When C10H12MoO2S4 (P-1) is calculated with r2SCAN+rVV10, the energy separation between the two highest valence bands is 0.18 eV.
We ran r²SCAN on Ba2NdPaO6 (Fm-3m) and found that its energy separation between the two highest valence bands is 0.00 eV.
When Rb2CeUO6 (Fm-3m) is calculated with r²SCAN, the energy separation between the two highest valence bands is 0.00 eV.
We ran r2SCAN+rVV10 on NaHoSe2 (R-3m) and found that its energy separation between the two highest valence bands is 0.00 eV.
We ran r2SCAN+rVV10 on AcS2 (P21/c) and found that its energy separation between the two highest valence bands is 0.00 eV.
When Ba2AuSb (Fm-3m) is calculated with r2SCAN+rVV10, the energy separation between the two highest valence bands is 0.71 eV.
We ran r²SCAN on Tm6WO12 (R-3) and found that its energy separation between the two highest valence bands is 0.00 eV.
We ran r²SCAN on FrAcF4 (P4/mmm) and found that its energy separation between the two highest valence bands is 0.09 eV.